Calculated properties

Task: estimate the LDA result for AlSnGe2C3N (space group #6).
Answer: formation energy referenced to the Pm phases of AlSn3C3N and AlGe3C3N 44.10 meV atom⁻¹